Computed values

formula, case, functional, remark, result
transfer of one H atom from adsorbed Cp to the Ru(0001) surface to leave adsorbed cyclo[CCHCHCHCH], -, harmonic transition-state theory on r²SCAN+rVV10//rev-vdW-DF2, the same calculation in rev-vdW-DF2 missed its lab check on barriers, "log10 of the forward rate constant in s⁻¹ (200 °C) 4.9; log10 of the forward rate constant in s⁻¹ (300 °C) 6.4; log10 of the forward rate constant in s⁻¹ (400 °C) 7.4; log10 of the backward rate constant in s⁻¹ (300 °C, per site at unit coverages) 8.0"
bare Mo(110), "reaction [C5H4N]* + Hf(NMe2)4 → NMe2* + [C5H4N]Hf(NMe2)3* (Hf(NMe2)4 = tetrakis(dimethylamido)hafnium) at a full inhibitor layer of pyridine (bound by pyridine → C5H4N* + ½ H2; 4.6 per nm²), less one molecule per cell,, 1.54 nm² cell", r²SCAN+rVV10, "not checked against measurements; from a constrained structure, not a true saddle", transition-state energy (relative to the separated reactants) 0.64 eV; activation barrier (from the adsorbed state) 1.37 eV
amorphous HfO2 with 6.7 OH/nm², "reaction O-H* + HfI4 → O-HfI3* + HI at a full inhibitor layer of butanethiol (bound by BuSH + OH* → C4H9S* + H2O; 3.3 per nm²), less one molecule per cell,, 1.19 nm² cell, gas at 10 Pa", transition-state theory on ωB97M-V//r²SCAN+rVV10, not checked against measurements; one patch of a glass that a learned potential made; the separated products may be too high; with estimated vibrations, Arrhenius activation energy of desorption of the gaseous product (250 °C) 0.42 eV; log10 of the rate constant of desorption of the gaseous product in s⁻¹ (250 °C) 11.5
"Si dangling bond back-bonded to three O atoms near the Si(001)/SiO2 interface, model 2", "2.6 Å into the amorphous SiO2 from interface 1, total charge 0, reaction: among the atoms of Si• + HCl, a step that breaks H-Cl and Si-H and forms Si-H and Si-Cl", LC-ωPBE + transition-state theory with a kT/h prefactor, one path at one site in one model; a more direct path may be much lower; the dangling bond's spin starts on another atom; not checked against measurements, log10 of the zero-point-corrected forward rate per second (at 125 °C) -1.0; log10 of the zero-point-corrected forward rate per second (at 400 °C) 4.9; log10 of the zero-point-corrected reverse rate per second (at 125 °C) -0.8; log10 of the zero-point-corrected reverse rate per second (at 400 °C) 5.0
CH2N adsorbed on Cu(111), -, rev-vdW-DF2, -, shortest bond from adsorbate N to surface Cu 1.94 Å; C-H bond length within the adsorbate 1.10 Å; C-N bond length within the adsorbate 1.29 Å
"8-cation-layer α-Ga2O3(01-12) slab (corundum, R-3c) in vacuum", "indexed on a 5.0 × 5.0 × 13.4 Å cell, with 1 H2O taken up on each face per 27 Å² cell", one-shot HSE06 on r²SCAN+rVV10 orbitals and geometries, not checked against measurements, energy relative to the bulk β (C2/m) phase and free H2O at 0 K 203.2 meV per cation; energy of the crystal that it was cut from relative to the bulk β (C2/m) phase 72.4 meV per cation
vacant Te site in free-standing monolayer 2H-MoTe2, -, rev-vdW-DF2, such values missed their lab check, transition level above valence band (+1/0) -0.91 eV; transition level below conduction band (+1/0) 2.02 eV; transition level relative to the vacuum level (+1/0) -5.99 eV; transition level above valence band (0/-1) 1.06 eV; transition level below conduction band (0/-1) 0.05 eV; transition level relative to the vacuum level (0/-1) -4.02 eV
amorphous InGaZnO_x (In/Ga/Zn molar ratio 4/2/3), "O atom (bonded to 2 In, 1 Ga and 1 Zn; to 2 In and 1 Zn without the defect; 2.49 Å from the defect) at interstitial H (charge -1; as H on metal; nearest metals In at 1.8 Å, In at 2.1 Å, Zn at 2.5 Å, Ga at 2.5 Å and Zn at 3.2 Å)", r2SCAN meta-GGA, such values missed their lab check; a learned potential made the glass; usually not the lowest form at this charge, quadrupole coupling C_Q of ¹⁷O -1.93 MHz; field-gradient asymmetry η 0.48